DFT results

formula & space group & system & theory & remark & specific surface energy [J/m2] \\
\hline
KMnF3 & P21/m & (100) surface, 8.8 Å film & LDA+U & not the ground state; doubtful: it includes the strain energy of another functional's geometry & 0.73 \\
Ti2Ni2CuAl5 & P4/mbm & (1 0 0) face, 13.0-Å-thick slab & r2SCAN & - & 2.07 \\
TiPd5Cu2 & I4/mmm & (1 0 0) face, 5.9-Å-thick slab & r2SCAN & - & 1.88 \\
CsRbPdSe2 & Imm2 & (0 1 0) face, 15.2-Å-thick slab & HSE06 & - & 0.38 \\